DFT results

According to transition-state theory on optB88-vdW//r²SCAN+rVV10, the reaction Hf(NMe2)4 → Hf(NMe2)3* + NMe2* (Hf(NMe2)4 = tetrakis(dimethylamido)hafnium) on amorphous HfO2 with 6.7 OH per nm² (1.19 nm² cell, gas at 10 Pa) (remark: r2SCAN+rVV10 missed its lab check on sticking probabilities; includes a rearrangement of the surface; one patch of a glass that a learned potential made; with estimated vibrations) has a log10 of the rate constant from the adsorbed state in s⁻¹ at 250 °C of 10.7.
At the transition-state theory on rev-vdW-DF2//r²SCAN+rVV10 level, the reaction O-H* + Si(nBu)(OH)3 → O-Si(nBu)(OH)2* + H2O (Si(nBu)(OH)3 = butyltrihydroxysilane) on amorphous SiO₂ surface bearing 4.1 OH groups per nm² (A = 1.45 nm², P = 10 Pa) (remark: this method missed its lab check on sticking probabilities; one patch of a glass that a learned potential made; the slab has a lower form; with estimated vibrations) shows a log10 of the rate constant from the adsorbed state in s⁻¹ at 250 °C of 1.2.
According to transition-state theory on optB88-vdW//r²SCAN+rVV10, the reaction RuO4 → RuO4* (in which the surface's Si-N bond parts) at a full inhibitor layer of HCOOH (bound by HCOOH + NH2* → CHO2* + NH3; 4.3 per nm²) on amorphous Si₃N₄ with 4.3 NH₂ and 4.3 NH per 100 Å² of surface (A = 1.16 nm², P = 10 Pa) (remark: not checked against measurements; from a constrained structure, not a true saddle; its edge-sharing tetrahedra may be unusually reactive; one patch of a glass that a learned potential made; other bonds change too; the slab has a lower form; with estimated vibrations) has a log10 of the rate constant from the adsorbed state in s⁻¹ at 250 °C of -23.8.
At the transition-state theory on rev-vdW-DF2//r²SCAN+rVV10 level, the reaction O-H* + Hf(MeCp)2Me2 → O-Hf(MeCp)Me2* + MeCpH (Hf(MeCp)2Me2 = dimethylbis(methylcyclopentadienyl)hafnium) on amorphous Al₂O₃ surface bearing 7.2 OH groups per nm² (A = 2.22 nm², P = 10 Pa) (remark: this method missed its lab check on sticking probabilities; includes a surface proton's move; one patch of a glass that a learned potential made; the slab has a lower form; with estimated vibrations) shows a log10 of the rate constant from the adsorbed state in s⁻¹ at 250 °C of 2.9.
According to transition-state theory on rev-vdW-DF2//r²SCAN+rVV10, the reaction HfCpCl3 → Hf(C5H5)Cl2* + Cl* (HfCpCl3 = trichloro(cyclopentadienyl)hafnium) at a full inhibitor layer of acetic acid (bound by AcOH → C2H3O2* + ½ H2; 7.6 per nm²) on clean (0001) surface of ruthenium (A = 1.57 nm², P = 10 Pa) (remark: not checked against measurements; from a constrained structure, not a true saddle; the inhibitors move aside, over an unknown barrier; with estimated vibrations) has a log10 of the rate constant from the adsorbed state in s⁻¹ at 250 °C of -41.3.
At the transition-state theory on rev-vdW-DF2//r²SCAN+rVV10 level, the reaction HfCp2Me2 → Hf(C5H5)2Me* + Me* (HfCp2Me2 = bis(cyclopentadienyl)dimethylhafnium) at a full inhibitor layer of bis(dimethylamino)dimethylsilane (bound by SiMe2(NMe2)2 → SiC4H12N* + C2H6N*; 1.3 per nm²) on clean (110) surface of tungsten (A = 1.48 nm², P = 10 Pa) (remark: not checked against measurements; an unconfirmed saddle; the inhibitors move aside, over an unknown barrier; with estimated vibrations) shows a log10 of the rate constant from the adsorbed state in s⁻¹ at 250 °C of -9.5.